{"compound": "TaMoSiC3", "space_group": "P3m1", "method": "HSE06", "electronic density of states near the Fermi level (within about 0.2 eV) [states/eV per atom]": 0.311}
{"compound": "tetragonal TiPd2Zn3", "space_group": "P4mm", "method": "PBEsol+DMFT", "max. long-lived d moment (PM state) [μ_B]": 0.504, "highest instantaneous on-site magnetic moment of the d electrons [μ_B]": 1.764, "mass enhancement m*/m": 1.401}